DFT results

1. Y2TiMoO8 [I-4]: DFT-r2SCAN (remark: has imaginary modes) most negative vibrational frequency of the lattice -20 1/cm, phonon cut-off frequency ν_max 888 1/cm, maximum ωLO(Γ) 888 1/cm
2. Rh2MnTeO8 [P2/m, monoclinic]: r2SCAN+U (remark: has imaginary modes) most negative vibrational frequency of the lattice -60 1/cm
3. InBa2SbP [P21/m, monoclinic]: r2SCAN+rVV10 (remark: has imaginary modes) most negative vibrational frequency of the lattice -59 1/cm, phonon cut-off frequency ν_max 328 1/cm
4. UCaK4Si4O14 [P-4n2, tetragonal]: DFT-r2SCAN (remark: has imaginary modes) most negative vibrational frequency of the lattice -70 1/cm, phonon cut-off frequency ν_max 1134 1/cm, maximum ωLO(Γ) 1134 1/cm
5. GeVF5 [C2/c]: r2SCAN+U (remark: has imaginary modes) most negative vibrational frequency of the lattice -41 1/cm, phonon cut-off frequency ν_max 657 1/cm, maximum ωLO(Γ) 657 1/cm
6. silver hexafluoroantimonate [Fm-3m, cubic]: DFT-r2SCAN (remark: has imaginary modes) most negative vibrational frequency of the lattice -33 1/cm, phonon cut-off frequency ν_max 667 1/cm, maximum ωLO(Γ) 666 1/cm
7. ZnFeSnO4 [Imma]: r2SCAN+U (remark: has imaginary modes) most negative vibrational frequency of the lattice -89 1/cm, phonon cut-off frequency ν_max 645 1/cm, maximum ωLO(Γ) 645 1/cm
8. BaCaCr2O8 [P-3m1]: DFT-r2SCAN (remark: has imaginary modes) most negative vibrational frequency of the lattice -33 1/cm, phonon cut-off frequency ν_max 1018 1/cm, maximum ωLO(Γ) 1006 1/cm
9. VS2F5 [P1]: r2SCAN+U+rVV10 (remark: has imaginary modes) most negative vibrational frequency of the lattice -156 1/cm
10. calcium titanate [R-3c, rhombohedral]: DFT-r2SCAN (remark: has imaginary modes) most negative vibrational frequency of the lattice -122 1/cm, phonon cut-off frequency ν_max 835 1/cm
11. Mn2Pr3Sb3O14 [R-3m, rhombohedral]: r2SCAN+U (remark: has imaginary modes) most negative vibrational frequency of the lattice -71 1/cm, phonon cut-off frequency ν_max 762 1/cm
12. Ta2TiZnBa4O12 [I41/amd, tetragonal]: DFT-r2SCAN (remark: has imaginary modes) most negative vibrational frequency of the lattice -109 1/cm, phonon cut-off frequency ν_max 805 1/cm